MS-PBEl gives BaIn₂Te₄(101) surface (space group P4/nbm) (13.6-Å-thick slab) (remark: doubtful: it includes the strain energy of another functional's geometry) a specific surface energy of 0.34 J/m^2.

rev-vdW-DF2 gives InGa3Te3S (space group Cm) a computed E_g of 0.36 eV.

MACE-MPA-0 (machine-learned potential) predicts that InAuNiSn (space group C2/m) has a wavenumber of the lowest-lying optical phonon at the Brillouin zone centre (negative if imaginary) of 52.72 cm^-1.

GGA-PBEsol predicts that a slab model of the (001) surface of Rb₂HgGeSe₄ (film thickness ~14 Å, plane indexed on the ordered lattice) has a WF of 5.27 eV.

DFT-LDA predicts that Pb₂FeBiO₆(010) surface (space group C2/m) (8.5-Å-thick slab) (remark: not the ground state) has an E_vac − E_CBM of 5.23 eV.

GGA-PBEsol gives thallium manganese trichloride(010) surface (space group Pnma) (3.8-Å-thick slab) a valence band maximum below the vacuum level of 5.86 eV.

r²SCAN+D3(BJ) gives aluminum replacing niobium (Al(Nb)) (site 1 of 2) in niobium(IV) selenide (space group P6₃/mmc) (1 out of 12) a near-Fermi-level density of states (DOS, window half-width ≈ 0.4 eV) of 0.581 states/eV per atom.

PET-OMat-S (machine-learned potential) gives ZrCr₆Ge₆ (space group P6/mmm) (remark: without LO-TO splitting) a maximum zone-center phonon frequency (no LO-TO splitting) of 328 cm^-1.

HSE predicts that BaGeOsO₆ (space group P312) has a computed E_gap (HOMO-LUMO) of 1.430 eV.

GGA-PBEsol predicts that NbNi₄(100) surface (space group Imma) (7.6-Å-thick slab) has a specific surface energy of 2.59 J/m^2.

optPBE-vdW gives HfTi4C2N3 (space group C2/m) a near-Fermi-level density of states (DOS, window half-width ≈ 0.4 eV) of 0.339 states/eV per atom.

HISS predicts that the (010) surface of K2AuCoO4 (space group Amm2) (4.4 Å film) has a valence band maximum below the vacuum level of 5.18 eV.

GGA-PBEsol gives a sheet of Hf2VTe6 (space group C2/m) (1 layer) a WF of 4.96 eV.

HSE predicts that MoPtNi₂(100) surface (space group I4/mmm) (7.5-Å-thick slab) has a near-Fermi-level density of states (DOS, window half-width ≈ 0.2 eV) of 0.535 states/eV per atom.

SG4 gives In substituting for Au (5-fold site) in La2Au3AgSi4 (space group P-4m2) (1 in 12) a near-Fermi-level density of states (DOS, window half-width ≈ 0.4 eV) of 0.313 states/eV per atom.

r²SCAN predicts that CaAuAl (space group P6̄2m) has a mean atomic volume of 21.3 Å3/atom.